Simulation summary

When the (100) surface of Cs2GeF2Cl4 (space group I4/mmm) (3.5 Å film) is calculated with r²SCAN, the theoretical bandgap is 4.1 eV.
When HfTaB4(11-20) surface (space group P6/mmm) (4.7 Å film) is calculated with r²SCAN, the theoretical bandgap is 0.0 eV.
When a two-dimensional structure of IrSnS4 (space group C2/m) (1 layer) is calculated with HSE12, the theoretical bandgap is 0.0 eV.
We ran r²SCAN on WMoGe2Si2 (space group P4/mmm) and found that its theoretical bandgap is 0.0 eV.
When CdGePAs(010) surface (space group Cc) (16.5 Å film) is calculated with N12, the theoretical bandgap is 0.8 eV.
We ran HSE06 on a thin film exposing the (11-20) face of MgIr2Zn6 (about 7 Å thick ({10-10} on the underlying hexagonal axes), with Ag for the outermost Zn) and found that its theoretical bandgap is 0.0 eV.
When KLi2AgI4 (space group Aem2) is calculated with HSE06, the theoretical bandgap is 4.0 eV.
We ran r²SCAN on Y4CuZn2Ga(11-20) surface (space group R-3m) (12.4 Å film) and found that its theoretical bandgap is 0.0 eV.
When RuRhNi2(100) surface (space group I-4m2) (3.6 Å film) is calculated with HSE06, the theoretical bandgap is 0.0 eV.
We ran PBEsol+SOC on K2TlFeO4 (space group I-4) (remark: not the ground state) and found that its theoretical bandgap is 0.0 eV.
When the (10-10) surface of ScCuGe (space group P-62m) (22.3 Å film) is calculated with PBEsol, the theoretical bandgap is 0.0 eV.
When Zr2PdH2(100) surface (space group I4/mmm) (4.7 Å film) is calculated with HSE06, the theoretical bandgap is 0.0 eV.
When palladium phosphide sulfide (space group Pbcn) is calculated with r²SCAN+D3(BJ), the theoretical bandgap is 1.0 eV. As measured, it has a band gap of 1.4 eV (single crystal, 300 to 450 K, thermal gap, twice the activation energy, resistivity vs temperature).
We ran HSE06 on Ta6W5Ru(001) surface (space group Immm) (20.3 Å film) and found that its theoretical bandgap is 0.0 eV.
When a thin film exposing the (001) face of Sc3Ir2Ga4 (about 14 Å thick (on the ordered crystal's own axes), with Zn for the outermost Ga) is calculated with HSE06, the theoretical bandgap is 0.0 eV.
We ran HSE06 on MgZnGa(11-20) surface (space group P-6m2) (6.5 Å film) and found that its theoretical bandgap is 0.0 eV.
When BaSrRhH5 (space group Imm2) is calculated with SCAN, the theoretical bandgap is 0.6 eV.
When ScPd7As2 (space group I4/mmm) is calculated with HISS, the theoretical bandgap is 0.0 eV.
We ran r²SCAN+D3(BJ) on a sheet of OsO2Cl2 (space group I4/mmm) (3 layers) and found that its theoretical bandgap is 0.0 eV.
When MnPt2Sn4(0001) surface (space group R-3m) (9.1 Å film) is calculated with HSE06, the theoretical bandgap is 0.0 eV.
When ScRh2Si2(100) surface (space group I4/mmm) (3.9 Å film) is calculated with HSE06, the theoretical bandgap is 0.0 eV.
When MgPd8 (space group I4/mmm) is calculated with HSE06, the theoretical bandgap is 0.0 eV.
We ran HSE06 on Cs4TlCl5(110) surface (space group I4) (22.7 Å film) and found that its theoretical bandgap is 5.0 eV.
We ran r²SCAN on the (010) surface of MgAg2SiSSe3 (space group Cm) (8.1 Å film) and found that its theoretical bandgap is 2.0 eV.